At the HSE06 on r²SCAN geometries level, an O atom (bonded to 1 In and 2 Ga; 3.55 Å from the defect) at interstitial H (charge +1; as a hydroxyl; nearest metals Ga at 2.5 Å, Ga at 2.6 Å, In at 2.8 Å, Ga at 2.8 Å and In at 2.9 Å) in a-In-Ga-O (cation ratio In:Ga = 1:5) (remark: such values missed their lab check; a learned potential made the glass) shows a quadrupole coupling C_Q of ¹⁷O of 5.96 MHz. According to binary-encounter-Bethe (BEB) theory on G0W0 levels//ωB97X-D3(BJ), gaseous ZrCl3(OAc) (name: (acetato)trichlorozirconium) (remark: not checked against measurements) has a total electron-impact ionization cross section at 100 eV of 20.9 Å², a total electron-impact ionization cross section at 200 eV of 16.8 Å², a total electron-impact ionization cross section at 500 eV of 9.94 Å² and a total electron-impact ionization cross section at 1000 eV of 6.04 Å². According to HSE06+D3(BJ), an O dangling bond (backed by one Al and one H) with added H near the interface of amorphous Al2O3 on monolayer WSe2 (0.8 Å from interface 2 on the amorphous Al₂O₃ side) (remark: one site in one model; a lower structure may be missing; not checked against measurements) has a binding energy (positive if bound) relative to interstitial H 4.8 Å into the amorphous Al2O3 (Fermi level at the VBM of monolayer WSe2) of 1.15 eV, a binding energy (positive if bound) relative to interstitial H 4.8 Å into the amorphous Al2O3 (Fermi level at mid-gap of monolayer WSe2) of 1.15 eV and a binding energy (positive if bound) relative to interstitial H 4.8 Å into the amorphous Al2O3 (Fermi level at the CBM of monolayer WSe2) of 0.71 eV. According to r²SCAN+rVV10, an I atom (in I2Ti; bonded to Ti; accepting an H bond from O; one of 2 alike) of the adsorbed product of the step O-H* + O-TiI3* → (O)2TiI2* + HI (earlier: TiI4 binds at O-H and loses I as HI) on hydroxylated anatase TiO2(001), with 4.7 terminal OH per nm² (coverage 0.78 per nm²) (remark: the real surface's full reconstruction is left out; the product may have lower forms) has a bond length I-Ti of 2.60 Å, a hydrogen-bond length from H to its acceptor (accepted from O) of 2.71 Å and a height above the adsorbate-free surface's top heavy atom of 2.7 Å. According to GGA-PBEsol, the band of the Si-C stretch of CH3 bonded to Si (one mode per cell) at the reacting site after the step SiH3CH3(g) → SiH3* + CH3* (at two bonded surface atoms (bare Si and bare Si)) on otherwise H-covered Si(110) (1.3 nm² cell) (remark: the product may have lower forms) has a mean length of the stretching bonds of 1.890 Å. According to binary-encounter-Bethe (BEB) theory on Hartree-Fock orbitals with an ωB97M-V threshold, gaseous SiH3(NEt2) (name: (diethylamino)silane) (remark: this method missed its lab check) has a peak total electron-impact ionization cross section of 16.9 Å². According to r²SCAN, an O atom (bonded to 1 In and 3 Zn; 2.75 Å from the defect) at an O vacancy holding one H (charge -1; as H on metal; the missing O was bonded to 1 In and 3 Zn; nearest metals Zn at 1.9 Å, Zn at 2.1 Å, In at 2.3 Å, Zn at 2.4 Å and Zn at 2.8 Å) in a-In-Zn-O (cation ratio In:Zn = 1:2) (remark: not checked against measurements; a learned potential made the glass; it may ionize in a larger cell; metals trap two of the electrons, and in HSE06 such forms are almost never as stable as charge +1; without the cell's charged background, about 0.2 eV higher per unit of positive charge; with the core hole its sign may differ) has an initial-state O 1s binding-energy shift (relative to its element's mean in the defect-free film) of -0.18 eV and an initial-state O 1s binding-energy shift (relative to the same atom without the defect) of -0.25 eV. According to DD-r²SCAN, Ga on As's site next to Si on As's site in zinc-blende GaAs (F-43m) (in its lowest form at each charge) (remark: the spin is unsure) has a lowest principal value of the elastic dipole (positive if it expands the crystal) (charge 0) of -3.2 eV, a middle principal value of the elastic dipole (positive if it expands the crystal) (charge 0) of 2.6 eV and a highest principal value of the elastic dipole (positive if it expands the crystal) (charge 0) of 8.0 eV. According to PBEsol ΔSCF on HSE06 geometries, a Si atom (bonded to 2 N at 1.74 to 1.76 Å and 2 Si at 2.29 to 2.43 Å; 1.0 Å from the defect's centre; 2.6 Å into the amorphous Si2N2O from the interface) at an N vacancy (charge -1; 3.2 Å into the amorphous Si2N2O from the interface) in a stack of Si2N2O on Si(001) (remark: atoms' shifts narrowly missed their lab check; one small model of the interface; the frozen core made Si's shifts 12% too large in test molecules; includes this model's interface dipole) has a core-level Si 2p binding-energy shift (relative to the mean line inside the Si without the defect) of 1.06 eV, an initial-state part of the Si 2p shift (relative to the mean line inside the Si without the defect) of 0.20 eV and a final-state (screening) part of the Si 2p shift (relative to the mean line inside the Si without the defect) of 0.86 eV. According to rev-vdW-DF2//r²SCAN+rVV10, the etch step (*O)2Si(OH)2 + HF(g) → (*O)SiF(OH)2 + *OH (HF breaking the Si-O back bond, with a neighbouring group of the surface as the proton's relay) on amorphous SiO2 with 4.1 OH per nm² (at a site where one Si atom starts bonded to O at 1.60, O at 1.63, O at 1.64, O at 1.64 Å, 1.45 nm² cell) (remark: not checked against measurements; one patch of a glass that a learned potential made; one site of one small amorphous model; the surface is metastable, as it has a lower form) has an adsorption energy before reaction (negative if bound) of -0.74 eV. According to LDA, scandium-doped HfO₂, monoclinic P21/c polymorph, 12.5% cation-site substitution, 3.12% of O sites vacant as compensation (lattice-matched to the polar phase's (001) plane under 0% biaxial strain, own minimum-energy orientation, cation disorder from a single Hf₂₈Sc₄O₆₂ SQS) (remark: not checked against measurements) has a shortest edge of the pseudocubic cell of 4.986 Å, a middle edge of the pseudocubic cell of 5.154 Å and a longest edge of the pseudocubic cell of 5.218 Å. At the optB88-vdW//rev-vdW-DF2 level, Co(acac)2 adsorbed on Al/Co-terminated CoAl(110) precovered with 4.4 C2H5 per nm² (1.6 nm² cell, acac: acetylacetonate) (remark: the same calculation in rev-vdW-DF2 missed its lab check on clean surfaces; the program warned about an electronic state; it binds differently on the clean surface) shows a change in adsorption energy from the clean surface (positive if weaker) of 1.81 eV. At the ωB97M-V/SMD//B3LYP-D4 level, the second intermediate for oxidative attack of aqueous H₂SO₅ on the Ge-Si bond of the SiGe model cluster GeH(OH)₂-SiH₃ (3 further explicit waters, etchant at 1 mol/L, its parts already together, multistep oxidation; at this point: with the bond broken and nothing in its place) shows an intrinsic atomic orbital charge on the central Ge of 0.54 e and an intrinsic atomic orbital charge on the leaving Si of 1.00 e. According to r²SCAN, an O atom (bonded to 4 In; 2.98 Å from the defect) at an O vacancy holding one H (charge -1; as H on metal; the missing O was bonded to 2 In and 1 Zn; nearest metals In at 1.8 Å, In at 1.9 Å, Zn at 2.2 Å, Ga at 3.3 Å and Zn at 3.5 Å) in InGaZnO₄ quenched into the amorphous state at 3 K ps⁻¹ (remark: not checked against measurements; a learned potential made the glass; it may ionize in a larger cell; metals trap two of the electrons, and in HSE06 such forms are almost never as stable as charge +1; without the cell's charged background, about 0.2 eV higher per unit of positive charge; with the core hole its sign may differ) has an initial-state O 1s binding-energy shift (relative to its element's mean in the defect-free film) of -0.37 eV and an initial-state O 1s binding-energy shift (relative to the same atom without the defect) of -0.40 eV. At the TASK on r²SCAN+rVV10 geometries level, substitutionally doped 2H-WSe₂ (P63/mmc, Ti on W, site fraction 12.5%, N_Ti = 2.0×10²¹ cm⁻³) (bulk layered host at its undoped r2SCAN+rVV10 lattice constants, regularly spaced neutral dopants, without spin-orbit effects) (remark: not checked against measurements; its carriers are neither clearly free nor bound) shows a shift of the conduction band edge on doping (aligned at the host's cores) of 0.126 eV, a spectral weight kept by the conduction band edge of 93 % and a share of the conduction band edge on Ti of 5.1 %. According to ωB97X-D3(BJ), the gas-phase protolysis NiCp2 + HBr → NiCpBr + CpH has a reaction entropy at 298 K and 1 bar of 37.7 J/(mol K) and a zero-point contribution to the reaction enthalpy of 11.0 kJ/mol. According to RPBE//rev-vdW-DF2, the reaction HCOOH* → HCO* + OH* on Rh(111) precovered with 1.9 (MeCp) per nm² (1.57 nm² cell) (remark: any barrier to entering the layer is left out) has an energy of the transition state relative to the gas-phase reactant of 0.75 eV. According to r²SCAN on HSE06 geometries, N on O's site next to N on O's site in HfO2 (Pca21) (charge +3, spin 1/2, on the O site with 3 Hf at a mean 2.10 Å and the O site with 4 Hf at a mean 2.18 Å, about C1 symmetry, nucleus: O with 3 Hf at 1.96 to 2.12 Å, 3.06 Å from the atom with the most spin) (remark: the electron may be partly the host's own; the sign means little, as η is near 1) has a quadrupole coupling eQVzz/h of ¹⁷O of -1.21 MHz. At the HSE level, interstitial O near the interface of amorphous Al2O3 on amorphous InGa3Zn2O8 (1.9 Å into the amorphous InGa3Zn2O8 from interface 1, bonded to 2 Ga + 1 Zn at charge +1, bonded to 1 Ga + 1 In + 1 Zn at charge -2) (remark: one site in one model; the defect moves or rebonds away from this site; this method missed its lab check; includes rebonding) shows a mass-weighted displacement ΔQ between the charge states (+1/0) of 5.4 amu^½ Å. At the LDA level, 1L-TaOBr₂ in the NbOI₂-type phase (zero polar displacement, variable-cell relaxed) (remark: not checked against measurements; it has no polar well) shows an energy relative to the polar form of 0.0 meV per 8-atom cell. At the HSE06 ΔSCF on r²SCAN+rVV10 geometries level, a Xe atom (no bond to the surface) of reacted XeF2 (split into Xe (with no bond to the surface) and 2 × F (on Ge)) on H-covered Ge(100)-p(2×1) with all dimers doubly occupied (one H per dimer Ge) (at a coverage of 0.78/nm²) (remark: its lab check passed, but had no case like this; other products may be lower) shows a core-level Xe 3d5/2 binding energy (from the vacuum level of the adsorbate-free surface, calibrated to one measured line) of 675.02 eV. At the rev-vdW-DF2 level, a 5-atom Sb cluster on monolayer MoTe2 (unreacted with the surface) (remark: the same calculation in r2SCAN+rVV10 missed its lab check) shows an energy of the heaped or upright form less the flat-lying form of -0.76 eV. According to r²SCAN+rVV10, rock salt AlN with C on 4.17% of the anion sites and O on 4.17% of the anion sites (stress-free, Al48C2N44O2 cell) has a volume per cation site of 16.54 Å³. At the PBE0-D3(BJ) level, the gas-phase reaction LaCp2F → LaCp2 + F (remark: not checked against measurements) shows a reaction entropy at 298 K and 1 bar of 127 J/(mol K). According to G0W0@ωB97X-D3(BJ)//ωB97X-D3(BJ), gaseous Nb(NtBu)(OH)2 (name: (tert-butylimido)dihydroxoniobium) (remark: not checked against measurements) has a binding energy of occupied level 13 (counted from the highest, with levels of like energy grouped) of 15.2 eV, a binding energy of occupied level 14 (counted from the highest, with levels of like energy grouped) of 16.6 eV, a binding energy of occupied level 15 (counted from the highest, with levels of like energy grouped) of 17.5 eV, a binding energy of occupied level 16 (counted from the highest, with levels of like energy grouped) of 22.3 eV, a binding energy of occupied level 17 (counted from the highest, with levels of like energy grouped) of 22.5 eV and a binding energy of occupied level 18 (counted from the highest, with levels of like energy grouped) of 26.4 eV. According to r²SCAN on HSE06 geometries, C on N's site next to N on O's site in Si2N2O (Cmc21) (charge -1, spin 1/2, about C1 symmetry, nucleus: Si with 4 N at 1.62 to 1.77 Å, 4.38 Å from the atom with the most spin) (remark: the isotropic part lacks core polarization) has an isotropic ²⁹Si hyperfine coupling a of -28.1 MHz and an axial ²⁹Si hyperfine coupling b (A∥ = a + 2b) of -2.78 MHz. According to HSE06+D3(BJ)//r²SCAN+rVV10, a 4-atom Nb cluster on bare α-Al2O3(0001) (unreacted with the surface) (remark: the same calculation in r2SCAN+rVV10 missed its lab check; the flat form isn't level) has an energy of the heaped or upright form less the flat-lying form of 1.24 eV. According to HSE06 on r²SCAN+rVV10 geometries, Hf₀.₅Zr₀.₅O₂ in the tetragonal P42/nmc structure with Ga replacing 12.5% of the cations, charge-balanced by vacancies on 3.12% of the O sites (lattice-matched to the polar phase's (001) plane under +2% biaxial strain, own minimum-energy orientation, cation disorder from a single Hf₁₄Zr₁₄Ga₄O₆₂ SQS) (remark: the same calculation in r2SCAN+rVV10 missed its lab check; the polar phase is strongly distorted; the tetragonal cell is distorted, and is tetragonal only on average) has an energy relative to the polar Pca21 film of -13.6 meV per formula unit. According to RPBE on rescaled rev-vdW-DF2 geometries, substitutional Ta at a top-layer Si site of the Si-terminated ZrSi₂(021) surface (axes c < a < b) (remark: the same calculation in rev-vdW-DF2 missed its lab check on pure metals) has a substitution energy (Ta taken from solid Ta, Si returned to solid Si) of 2.77 eV and a segregation energy (from the like site 5.6 Å deep, negative if this site is favored) of 0.92 eV. According to B3LYP-D4/C-PCM, the first intermediate in the aqueous oxidation of the Ge-Sn bond of GeF3-SnH3 (a cluster model of GeSn) by HO2⁻ (3 further explicit waters, etchant at 1 mol/L, multistep oxidation; at this point: adduct) has a Ge-Sn distance (bond to the leaving group) of 2.653 Å, a Ge-O distance (new bond) of 2.174 Å and an angle between the new bond and the bond to the leaving group of 90 degrees. At the HISS level, P on Si's site with added H near the interface of SiO2 on Si(001) (model 3) (7.7 Å into the Si from interface 1) (remark: one site in one model; the passivant doesn't stay bonded at the defect; its depth differs with its charge; not checked against measurements) shows a binding energy (positive if bound) relative to a free H atom (Fermi level at the VBM of Si) of 1.21 eV. At the r²SCAN level, Co at the Zr position in lead zirconium titanium oxide Pb₂ZrTiO₆ (R3m) (remark: this charge state isn't settled) shows a Bader charge of the Co atom (defect charge +4) of 1.70 e, a Bader charge of the Co atom (defect charge +1) of 1.72 e, a Bader charge of the Co atom (defect charge 0) of 1.65 e, a Bader charge of the Co atom (defect charge -1) of 1.48 e, a Bader charge of the Co atom (defect charge -2) of 1.36 e and a Bader charge of the Co atom (defect charge -3) of 1.04 e.